Calculated properties

Task: estimate the DFT (r2SCAN) result for ZrTi4VN6 (P1).
Answer: length of lattice vector a 3.033 Å, unit-cell parameter b 6.057 Å and c-axis lattice parameter 6.791 Å

Task: estimate the rVV10 result for a neutral Ga vacancy in In3GaSe4 (R3m) (32-atom cell, from the pure elements) (remark: doubtful).
Answer: E_f 2.18 eV

Task: estimate the r²SCAN+SOC result for a (010)-oriented surface of La2RhSn4 (Amm2) (11.5 Å thick film).
Answer: near-Fermi-level density of states (DOS, window half-width ≈ 0.2 eV) 0.687 states/eV per atom

Task: estimate the DFT-PBEsol result for a (001)-oriented surface of TaMoB (Cmcm) (7.9 Å thick film).
Answer: near-Fermi-level density of states (DOS, window half-width ≈ 0.2 eV) 0.704 states/eV per atom

Task: estimate the DFT-PBEsol result for a (11-20)-oriented surface of Mo2CoNiSi2 (R3m) (3.9 Å thick film).
Answer: work function φ 4.75 eV

Q: What does hybrid DFT (HSE06) give for the (001) surface of La2PdIn2 (C2/m) (11.3 Å film)?
A: The work function φ is 3.69 eV.

Q: What does optB88-vdW give for Bi substituting for Ti (site 2 of 2) in D024 TiPt3 (P63/mmc) (1 in 12)?
A: The near-Fermi-level density of states (DOS, window half-width ≈ 0.4 eV) is 0.613 states/eV per atom.

Task: estimate the HSEsol result for a (110)-oriented surface of Sc3BiTe2 (I4/mmm) (5.8 Å thick film).
Answer: computed energy band gap 0.00 eV

Task: estimate the PET-MAD-S 1.6 (machine-learned potential) result for a neutral Pt-on-Mo antisite (site 1 of 4) in W2Mo7Pt3 (Pm) (24-atom cell, from the pure elements).
Answer: E_f -1.32 eV

Q: What does DFT-PBEsol give for a (001)-oriented surface of Ba2NbO4 (I4/mmm) (19.8 Å thick film)?
A: The work function φ is 1.95 eV.

Q: What does DFT-PBEsol give for the neutral Pd vacancy (next to 4 Cr and 8 Pd) in MgCrPd6 (P4/mmm) (32-atom cell, chemical potentials of the pure elements)?
A: The E_f is 1.57 eV.

Task: estimate the DFT-PBEsol result for a Fe substitutional on Ir in Ca5Ir3O12 (P-62m) (1-in-6 replacement) (remark: doubtful: the cells may be in different spin or electronic states, so their differences needn't come from the stated change).
Answer: near-Fermi-level density of states (DOS, window half-width ≈ 0.4 eV) 0.404 states/eV per atom

Q: What does DFT-PBEsol give for TiSiO4 (I4_1/a) (remark: doubtful: it relaxed to a cell whose proportions differ from the given one's by over 8%)?
A: The electron effective mass is 3.06 m₀.

Task: estimate the r²SCAN+SOC result for SrIrRh2Ga4 (R-3m).
Answer: near-Fermi-level density of states (DOS, window half-width ≈ 0.2 eV) 0.399 states/eV per atom

Q: What does PBEsol+DMFT give for a sheet of HfVS2Se2 (C2/m) (1 layer)?
A: The largest persistent d-electron local moment in the paramagnet is 1.041 μ_B, the largest instantaneous d-shell magnetic moment is 1.977 μ_B and the quasiparticle mass enhancement factor m*/mb is 1.958.

Q: What does TPSS give for a (001)-oriented surface of alpha-CsReO4 (I4_1/amd) (14.7 Å thick film) (remark: doubtful: it includes the strain energy of another functional's geometry)?
A: The surface energy σ is 0.07 J/m^2.

Q: What does DFT (LDA) give for a (10-10)-oriented surface of SnBr2 (P6_3/m) (14.3 Å thick film) (remark: doubtful: it includes the strain energy of another functional's geometry)?
A: The surface energy σ is 0.12 J/m^2.

Task: estimate the MACE-MPA-0 (machine-learned potential) result for a neutral interstitial Li atom in NaLaTi2O6 (Pmn2_1) (40-atom cell, chemical potentials of the pure elements).
Answer: E_f -0.25 eV

Q: What does DFT-PBEsol give for neutral Mo on the Se site (site 3 of 4) in a sheet of WMo3Se4Te4 (simulation box of 72 atoms)?
A: The computed energy of the lowest unoccupied state relative to the highest occupied state is 0.017 eV.

Task: estimate the DFT (r2SCAN) result for CuGa2PS2 (I-4m2).
Answer: volume 19.2 Å³/atom

Q: What does hybrid DFT (HSE06) give for Ba3AlInO6 (Cmcm)?
A: The computed energy band gap is 2.61 eV.

Task: estimate the DFT (r2SCAN) result for Ti2CrGa2 (P4/mbm).
Answer: net spin moment 0.42 μB/atom

Task: estimate the hybrid DFT (HSE06) result for a Pd substitutional on Si (site 6 of 8) in 24R-SiC (Pd doping level: 12.5%) (remark: doubtful).
Answer: total magnetization of the cell 0.080 μ_B

Q: What does HSEsol give for TlO3Cl (R3m)?
A: The computed minimum direct band gap is 5.549 eV.

Task: estimate the DFT (r2SCAN) result for TaVGe (Imma).
Answer: incompressibility 203 GPa

Task: estimate the DFT-PBEsol result for a (001)-oriented surface of AuHgS (C2/m) (6.5 Å thick film).
Answer: surface energy σ 0.62 J/m^2

Task: estimate the DFT (r2SCAN) result for neutral Mg on the Au site in MgAu2Bi (P4/mmm) (simulation box of 32 atoms) (remark: doubtful).
Answer: near-Fermi-level density of states (DOS, window half-width ≈ 0.4 eV) 0.319 states/eV per atom

Q: What does DFT (r2SCAN) give for Cl substituting for Te (site 1 of 3) in Ag2SnTe3 (Fdd2) (1 in 12)?
A: The substitution energy is -0.45 eV.

Q: What does DFT-PBEsol give for neutral Ni on the vanadium site in LaVNiP2 (I-4m2) (simulation box of 25 atoms)?
A: The near-Fermi-level density of states (DOS, window half-width ≈ 0.4 eV) is 0.767 states/eV per atom, the spin polarisation near the Fermi level is 0.97 %, the total magnetization of the cell is 2.286 μ_B and the largest local magnetic moment (spin contribution) is 0.384 μ_B.

Task: estimate the DFT (r2SCAN) result for an As substitutional on S (site 2 of 6) in Mg3Cd4S6Se (Cm) (1-in-12 replacement).
Answer: substitution energy 3.23 eV

Q: What does DFT (r2SCAN) give for a neutral Cu vacancy in CuAl2O4 (Fd-3m) (28-atom cell)?
A: The mean outward NN displacement Δr around the defect is 0.066 Å and the maximum host-atom displacement Δr_max is 0.076 Å.

Task: estimate the r²SCAN+rVV10 result for Cl substituting for Se (site 2 of 3) in La3MnGaSe7 (P63) (1 in 28) (remark: not the ground state).
Answer: total magnetization of the cell 19 μ_B and largest local magnetic moment (spin contribution) 4.434 μ_B